We ran HISS on C-site O complexed with H in the vicinity of the interface between SiO2 and basal-plane 4H-SiC (4.2 Å into the 4H-SiC from interface 1, the Si face, (0001), of 4H-SiC against SiO2) (remark: one site in one model; shallow levels aren't counted) and found that its q(EF = E_VBM), 4H-SiC is 3 e and its defect charge state with the Fermi level at the conduction band edge of 4H-SiC is -1 e.